1. In3BP4 in Pmm2: PET-OMAD-S (machine-learned potential) cell volume per atom 21 Å3/atom